DFT results

## orthorhombic nickel vanadium oxide NiVO4 in Cmcm
r2SCAN+U results
ρ: 4.30 g cm⁻³

## (22-3) monoclinic lithium titanium oxide Li6Ti2O7 surface in C2/c
r²SCAN results
surface energy γ: 0.86 J m⁻²

## tetragonal Sr-Pd-Sn compound SrPdSn3 in I4mm
r2SCAN+rVV10 results
shear modulus μ: 21 GPa
elastic modulus: 57 GPa

## orthorhombic Ba2Si5N8 in Pmn2_1
r²SCAN results
net magnetic moment μ: 0.00 μB per atom

## AuTi2N MAX phase
r²SCAN results
shear modulus μ: 85 GPa
elastic modulus: 222 GPa

## RaMn2Sb2 in I4/mmm
r²SCAN results
bulk modulus B0: 39 GPa

## triclinic SnTiCa2Ge2O10 in P-1
r²SCAN results
formation energy per atom: -2.58 eV atom⁻¹

## bazirite (ZrBaSi3O9), (10-11) face
r²SCAN results
surface energy γ: 1.50 J m⁻²

## trigonal calcium aluminum silicide CaAl2Si2 in P-3m1
r²SCAN results
ρ: 2.37 g cm⁻³
cohesive energy Ec: 4.08 eV atom⁻¹
D(EF): 0.092 per eV per atom

## orthorhombic Rb2P2S6 in Immm
HSE results
computed minimum vertical gap between the valence and conduction bands: 2.76 eV
bandgap calculated with spin–orbit coupling (SOC): 2.74 eV

## tetragonal Sc-Fe-Ga compound ScFe8Ga4 in I4/mmm
r²SCAN results
ρ: 7.21 g cm⁻³
E_hull (compound itself excluded from the hull): 88 meV atom⁻¹
cohesive energy Ec: 4.19 eV atom⁻¹
D(EF): 0.55 per eV per atom

## (510) monoclinic iron cobalt germanide Fe5Co4Ge surface in C2/m
r²SCAN results
E_vac − EF: 4.81 eV

## (001) orthorhombic Mn-Fe-Sn compound MnFe2Sn3 surface in Cmmm
r²SCAN results
E_vac − EF: 4.66 eV

## tetragonal zinc vanadium oxide Zn2VO4 in P4_122
r²SCAN results
volume per atom: 10.6 Å3/atom

## tetragonal lanthanum cobalt germanide LaCo2Ge2 in I4/mmm
PBEsol+DMFT at 600 K with a fixed double counting results
share of the density of states projected onto magnetic ions at the poorer gap edge in dynamical mean-field theory (0 if there is no gap or a wide band sets it): 0.00 %

## Mn2AlC in P63/mmc
r²SCAN results
volume per atom: 11.3 Å3/atom

## KSbTeO6 in P-31c
the RPA on the volume (on r2SCAN's orbitals) results
RPA atomic volume: 15.60 Å3/atom

## POBr2F in P21/c
HSE06+D3 results
net magnetic moment μ: 0.00 μB per atom

## monoclinic Rh-Pt compound RhPt5 in C2/m
r²SCAN results
net magnetic moment μ: 0.48 μB per atom

## tetragonal CdYCaNaF8 in I-4m2
r²SCAN results
computed band gap: 6.05 eV

## MnCoAl5 in P4/mmm
r²SCAN results
shear modulus μ: 71 GPa
elastic modulus: 175 GPa

## triclinic copper vanadium oxide Cu3V2O8 in P-1
HSE results
remark: the magnetic order is undecided
net magnetic moment μ: 0.00 μB per atom

## tetragonal titanium sulfide Ti3S in I-4
r²SCAN results
net magnetic moment μ: 0.00 μB per atom

## tetragonal zirconium silicide Zr2Si in I4/mcm
the RPA on formation and cohesion (on r2SCAN's orbitals) results
remark: from hcp Zr
E_f (RPA): -0.796 eV atom⁻¹
lab value: formation enthalpy -209.2 kJ/mol